compound, symmetry, system, method, remark, result
2H-barium nickelate, -, -, r2SCAN50, -, calculated Eg 6.16 eV
ordered Hg0.5Zn0.5Se, "R3m, no. 160", -, r2SCAN+D3(BJ)-ATM, doubtful: the gap is so narrow that the bands may be crossed or inverted, calculated Eg (direct) 0.118 eV
Hf2Al, P63/mmc, -, PBEsol, -, c33 225.8 GPa; c44 66.14 GPa; Poisson's ratio from the Hill-averaged bulk and shear moduli 0.274; longitudinal wave velocity of the polycrystalline aggregate 4.299 km/s; vt (polycrystal) 2.399 km/s; θD^el 296.5 K
Cu2ZnI3Cl, "Cm, no. 8", -, HSE06, -, ΔHf -0.66 eV per atom
TiCoAl5, P4/mmm, -, PBEsol, -, compression modulus 121 GPa
YSc2In2N5, "C2/m, no. 12", -, r2SCAN, -, electron band mass 0.52 m_e
Heusler TiFe2Sn, Fm-3m, -, LDA, -, ΔHf -0.44 eV per atom
AlB2P2As, Imm2, at 7.5 GPa, HSE06, -, calculated Eg (direct) 0.930 eV
ZrGa2, "P6/mmm, no. 191", under +3% shear between [0001] and [11-20], r2SCAN, -, mean distance to the closest neighbouring atom 2.558 Å; shortest center-to-vertex distance in the Ga coordination polyhedron 2.361 Å; maximum first-shell Ga–neighbour separation r_max 2.362 Å
ScHf2Rh3, "P4/mmm, no. 123", -, HSE06, -, volume per atom 17.0 Å³ per atom
IrCu3, "P-6m2, no. 187", -, HSE06, -, minimum optical phonon frequency ω_min at the Γ point (imaginary modes negative) 62.81 cm^-1
TiMo3, "Immm, no. 71", -, mBEEF, -, calculated Eg 0.00 eV